Calculated properties

- MgSnZn₄O₆ (No. 156): MACE-MPA-0 (machine-learned potential) (remark: without LO-TO splitting) highest zone-center phonon 554 cm-1